r²SCAN predicts that an O atom (bonded to 2 In and 2 Zn; 2.53 Å from the defect) at an O vacancy holding two H (charge +2; as one H on metal and a hydroxyl; the missing O was bonded to 2 In and 1 Ga; nearest metals Ga at 1.7 Å, In at 2.0 Å, In at 2.4 Å, Ga at 3.3 Å and Zn at 3.8 Å) in a-InGaZnO4 at a low density of 4.75 g/cm³ (remark: not checked against measurements; a learned potential made the glass; without the cell's charged background, about 0.2 eV higher per unit of positive charge; with the core hole its sign may differ) has an initial-state O 1s core-level shift (CLS) from the mean O binding energy in the defect-free film of 0.33 eV and an initial-state O 1s core-level binding energy shift relative to the same atom in the defect-free structure of 0.62 eV.